{"compound": "H-terminated Si(110) (one H per surface Si atom)", "system": "etch step (*Si)(*SiH)SiI2 + HI(g) → (*Si)SiI3 + *SiH2 (HI breaking the Si-Si chain bond; once the site has reacted with 1 HI), lateral cell size: 1.25 nm²", "method": "rev-vdW-DF2//r2SCAN+rVV10", "remark": "not checked against measurements", "energy of adsorption before reaction (negative = favourable) [eV]": -0.29}
{"compound": "clean zincblende ZnS(110)", "system": "etch step CHF3(g) → CHF2 (on 1 S) + F (on 1 Zn) (CHF3 breaking its C-F bond), in-plane supercell area: 1.22 nm2", "method": "HSE06-D3(BJ)//r2SCAN+rVV10", "remark": "not checked against measurements", "adsorption energy of the reactant in the initial state, negative when bound [eV]": -0.29, "reaction energy referenced to the separated reactants [eV]": 0.49}
{"compound": "hydroxylated α-Al2O3(0001), with 15.3 bridging OH per nm²", "system": "reaction O-AlMeCl* + O → O-AlCl(CH2)* + OH (hydrogen abstraction by a radical; following O-H* + AlMe2Cl → O-AlMeCl* + CH4; the grafted Al is bonded to one O and two OH of the surface), computational cell spanning 1.37 nm^2", "method": "RPBE//r2SCAN+rVV10", "remark": "not checked against measurements; no other adsorption site was searched", "pre-reaction adsorption energy (negative = energetically favorable) [eV]": -0.34}
{"compound": "SiO2(101) surface (α-cristobalite) bearing 4.9 OH/nm² as single silanols", "system": "reaction O-SiH2Me* + O3 → O-SiH2(OOOMe)* (oxidant's insertion; following O-H* + SiH3Me → O-SiH2Me* + H2; the grafted Si is bonded to one O of the surface), 1.63 nm² simulation cell", "method": "ωB97M-V//r2SCAN+rVV10", "remark": "not checked against measurements", "ΔE_ads before reaction (negative if bound) [eV]": -0.29, "energy of reaction, from isolated reactants to product [eV]": -3.27}
{"compound": "LaF3(0001)", "system": "ligand transfer F* + Ga(CH3)3 → CH3* + GaF(CH3)2, which hands CH3 to a top La atom (originally bonded to 9 F), 1.33 nm² cell", "method": "HSE06-D3(BJ)//r2SCAN+rVV10", "remark": "not checked against measurements", "adsorption energy of the reactant in the initial state, negative when bound [eV]": -1.10, "final-state energy before desorption, relative to the separated reactants [eV]": 0.56}
{"compound": "otherwise H-terminated 4H-SiC(000-1)", "system": "reaction GeH4(g) → GeH3* + H* (dissociative adsorption) at two neighbouring top atoms (bare C and bare C), 0.98 nm² simulation cell", "method": "HSE06-D3(BJ)//r2SCAN+rVV10", "remark": "not checked against measurements", "ΔE_ads before reaction (negative if bound) [eV]": -0.38, "energy of reaction, from isolated reactants to product [eV]": -4.48}
{"compound": "clean InN(0001) 2x2, In adatom model", "system": "reaction Si2H6(g) → SiH3* + SiH3* (dissociative adsorption; SiH3 goes to the In adatom and SiH3 to the In rest atom) at an adatom and the nearest rest atom (bare In and bare In), 1.30 nm² simulation cell", "method": "rev-vdW-DF2//r2SCAN+rVV10", "remark": "not checked against measurements; its electronic state is in doubt; the surface has already gained unpaired spins", "ΔE_ads before reaction (negative if bound) [eV]": -0.49}
{"compound": "clean (0001) face of hexagonal-phase La2O3", "system": "ligand transfer O* + SF4 → O-SF3* + F*, which hands F to a top La atom (originally bonded to 6 O), in-plane supercell area: 1.20 nm2", "method": "HSE06-D3(BJ)//r2SCAN+rVV10", "remark": "not checked against measurements", "adsorption energy of the reactant in the initial state, negative when bound [eV]": -1.45, "reaction energy referenced to the separated reactants [eV]": -1.89, "reaction energy from the separated reactants to the product, at the best site found [eV]": -3.02}